First-principles data

InOCl (Pmmn) by PBE+D3(BJ) => a-axis lattice constant 3.557 Å, lattice constant b 4.105 Å, unit-cell edge length c 8.087 Å, ρ 4.676 g/cm3, average nearest-neighbor distance 2.278 Å, average interlayer spacing 8.087 Å; vs measured: density 4.64 g/cm³
HfSn2S5Se (Cm), sheet, 2 layers by PBE+D3(BJ) => cleavage energy Ecl 0.3 J/m2
Na6S5O (P3), Sr atom occupying a Na lattice site (Sr_Na) (9-fold site), 1 out of 18 by PBEsol => a-axis lattice constant 7.494 Å, unit-cell edge length c 5.298 Å, average nearest-neighbor distance at the doped site 2.393 Å, volume change per atom 0.199 %
TiNiSi4 (R-3m), neutral Ti vacancy, 24-atom cell, from the pure elements by MACE-MPA-0 (machine-learned potential) => energy of formation 2.5 eV
Ta (1 1 0) (Im-3m), d_slab = 13.9 Å by PBEsol => average nearest-neighbor distance 2.785 Å, film thickness (nucleus to nucleus) 11.39 Å, shortest interatomic distance 2.760 Å
MgCd2Zn3O6 (P31m) by PBE => mean atomic volume 14 Å³/atom
ordered W0.5Mo0.5C (11-20) (P-6m2), d_slab = 7.2 Å by r²SCAN => E_surf 3.7 J/m2
HfGeSi4N8 (Pm) by MACE-MPA-0 (machine-learned potential) (remark: doubtful: the cell and its end members may not have kept one structure) => mixing enthalpy with respect to P21/m GeSi2N4 and P21/m HfSi2N4 24.79 meV/atom
orthorhombic NiSi (0 0 1) (Pnma), d_slab = 8.4 Å by r²SCAN => E_surf 2.0 J/m2
TiNbC2 (10-10) (R-3m), d_slab = 4.5 Å by PBEsol => E_surf 4.3 J/m2
delafossite LaCuO2 (11-20), d_slab = 5.7 Å by PBEsol => E_surf 0.8 J/m2
D03 Fe3Si, Ga atom occupying a Si lattice site (Ga_Si), 1 out of 8 by LDA => a-axis lattice constant 5.481 Å, ⟨dNN⟩ (dopant site, 8-fold coordination) 2.420 Å, volume change per atom 0.588 %
ZrTiSi4 (Amm2), (010) surface, 9.0 Å film by MACE-MPA-0 (machine-learned potential) => E_surf 2.0 J/m2
ordered Si0.5Ge0.5 (Pmma), neutral Si on the Ge site (Si_Ge), 32-site supercell, μ_Ge at the Ge-rich limit by PW91 (remark: doubtful: it includes the strain energy of another functional's geometry) => energy of formation -0.1 eV
Bi2O2Se (1 0 1) (I4/mmm), d_slab = 11.2 Å by PBE+D4 => E_surf 0.7 J/m2
TaNbPt2SSe7 (Pm) by PBE+D3(BJ) => mean atomic volume 20 Å³/atom
LiI, (001) thin film, thickness of about 15 Å, with substitution of the outermost Li by Ag by HSE06@PBE => electron affinity (EA) 3.8 eV
Ca4In4SbAs3 (R3m) by PBE => computed VBM–CBM gap 0.0 eV
α-NaAlO2, neutral Na vacancy (V_Na), +1.2% biaxial strain in the (0001) plane of the ordered structure, 28-atom supercell by PBE+rVV10L => net spin magnetisation per cell 0.999 μ_B, highest spin moment of any atom 0.089 μ_B
TiSi2-type TiGe2 by r²SCAN => computed VBM–CBM gap 0.0 eV; vs measured: band gap 0 eV (metallic, no gap)
AlMo (0 1 0) (Cmmm), d_slab = 8.7 Å by PET-OMAD-S (machine-learned potential) => E_surf 2.1 J/m2
beta-TaNO (P21/c), (010) surface, 7.5 Å film by BLYP (remark: doubtful: it includes the strain energy of another functional's geometry) => E_surf 2.8 J/m2
In4PSb3 (Cm) by PBEsol => formation enthalpy -0.1 eV atom⁻¹
ordered Mg0.25Zn0.75O (11-20) (P3m1), d_slab = 4.9 Å by HSE06@PBE => electron affinity (EA) 3.8 eV